First-principles data

Formula	Space group	System	Functional	Computed energy gap [eV]
In2Te	Cmcm	-2% biaxial strain in the (100) plane	r²SCAN	0.00